Computed values

| Crystal | Case | Method | Remark | Result |
|---|---|---|---|---|
| hydroxylated anatase TiO₂(001) at a terminal OH coverage of 4.7 nm⁻² | N atom (in C11H24N3Zr; bonded to 2 C and Zr; N-C 1.44 to 1.45 Å, N-Zr 2.11 Å) of reacted ZrCp(NMe2)3 (turned into C11H24N3Zr (with H from the slab, on O)), surface coverage 0.78 nm⁻² | r²SCAN+rVV10 | the real surface's full reconstruction is left out; other products may be lower | height above the adsorbate-free surface's top heavy atom 4.2 Å |
| short-circuited Mo(110)/Hf₀.₅Zr₀.₅O₂(001)/Mo(110) capacitor with a polar Pca2_1 film | 8 cation planes thick, ordered alloy, bcc Mo strained to fit the film, abrupt single-domain model, polarization counted from cubic fluorite, with W in place of the metal of the electrode's first plane at its top interface, polarized toward the top interface, at the interface that the polarization points away from | r²SCAN+rVV10 | not checked against measurements | distance from the film's outermost cations to the electrode's first plane 2.80 Å; buckling of the electrode's first plane 0.27 Å; Bader charge of the nearer half of the electrode 3.09 e/nm²; mean Bader charge of the film's outermost O -1.24 e; greatest height of the film's O beyond its outermost cations 1.49 Å |